Simulation summary

## near-interface C dangling bond with three Si neighbours in SiO2 on the polar 4H-SiC surfaces, 0.8 Å into the 4H-SiC from interface 2, the C face, (000-1), of 4H-SiC against SiO2, total charge +1, reaction: among the atoms of C-H + H on an anion, a step that breaks C-H and C-H and forms H-H
r²SCAN results
remark: one path at one site in one model; a more direct path may be much lower; a higher saddle may be missing; only H's modes are counted; the same calculation in HSE06 missed its lab check
zero-point energy correction to the forward activation energy, with hydrogen: -0.110 eV
ZPE(TS) − ZPE(initial state), D isotope: -0.078 eV
change in reverse barrier height due to zero-point energy, H case: 0.054 eV
ΔZPE‡_rev (D): 0.038 eV
reaction ZPE change, products minus reactants, with ¹H: -0.165 eV
zero-point vibrational energy (ZPVE) correction to the energy of reaction, deuterium case: -0.116 eV